Q: What does HSE give for a Mg atom occupying a Ti lattice site (Mg_Ti) in TiMo2Al8 (Cm, No. 8) (substitution level 1/5)?
A: The DOS near EF (about ±0.4 eV) is 0.268 states/eV per atom.

Q: What does HSE12s give for an In atom occupying a Pd lattice site (In_Pd) in Ba3Sr2Pd (Immm, No. 71) (In doping level: 25%)?
A: The DOS near EF (about ±0.4 eV) is 1.050 states/eV per atom.

Task: estimate the AM05 result for a neutral Sb-site vacancy (V_Sb) in MnSnSb2O8 (Cmmm, No. 65) (24-atom supercell) (remark: not the ground state).
Answer: DOS near EF (about ±0.4 eV) 0.273 states/eV per atom, spin polarisation in the vicinity of the Fermi level 71.88 %, net μ_spin per cell 4.982 Bohr magnetons and largest atomic spin magnetic moment 2.554 Bohr magnetons

Q: What does LDA (VWN) give for a Ta atom occupying a Nb lattice site (Ta_Nb) in ZrNbAlC (P6_3mc, No. 186) (substitution level 1/8)?
A: The DOS near EF (about ±0.4 eV) is 0.361 states/eV per atom.

Q: What does GGA-PBEsol give for a Co atom occupying a Ru lattice site (Co_Ru) (site 4 of 5) in Ru4Ir (P-6m2, No. 187) (Co doping level: 4.17%)?
A: The DOS near EF (about ±0.4 eV) is 0.845 states/eV per atom.

Task: estimate the r²SCAN+SOC result for Zr5GaSn3 (P6_3/mcm, No. 193).
Answer: DOS near EF (about ±0.4 eV) 0.599 states/eV per atom

Task: estimate the HSE result for Ni substituting for Cr in V7Cr (I4/mmm) (1 in 4).
Answer: DOS near EF (about ±0.4 eV) 1.000 states/eV per atom

Q: What does r²SCAN give for a neutral Nb-on-Ti antisite in TiTaNb2N4 (P4mm) (32-atom cell)?
A: The DOS near EF (about ±0.4 eV) is 0.419 states/eV per atom.

Task: estimate the SCAN+rVV10 result for neutral Cu on the Ga site (Cu_Ga) in Ca3Cu7Ga2 (C2/m, No. 12) (36-atom supercell).
Answer: DOS near EF (about ±0.4 eV) 0.446 states/eV per atom

Q: What does BEEF-vdW give for Au8Ge (I4/mmm, No. 139)?
A: The DOS near EF (about ±0.4 eV) is 0.330 states/eV per atom.

Task: estimate the r²SCAN result for Sc2SbO2 (I4/mmm).
Answer: DOS near EF (about ±0.4 eV) 0.119 states/eV per atom

Q: What does GGA-PBEsol give for Fe2RhPd (P4/mmm, No. 123)?
A: The DOS near EF (about ±0.4 eV) is 0.874 states/eV per atom and the largest atomic spin magnetic moment is 2.876 Bohr magnetons.

Q: What does r²SCAN give for neutral Ga on the Al site (Ga_Al) in LaPdGa2Al4 (P4/mmm, No. 123) (32-atom supercell)?
A: The DOS near EF (about ±0.4 eV) is 0.222 states/eV per atom.

Q: What does r²SCAN+SOC give for an In atom occupying a Ge lattice site (In_Ge) in La2Rh3Ge (R-3m, No. 166) (substitution level 1/4)?
A: The DOS near EF (about ±0.4 eV) is 0.492 states/eV per atom.

Q: What does TM give for neutral vanadium on the Ge site in Ti2VSi2Ge (Cmmm, No. 65) (36-atom supercell)?
A: The DOS near EF (about ±0.4 eV) is 0.742 states/eV per atom.

Q: What does r²SCAN give for a neutral W vacancy (site 1 of 4) in Ta2W4Mo (Cm) (28-atom cell)?
A: The DOS near EF (about ±0.4 eV) is 0.561 states/eV per atom.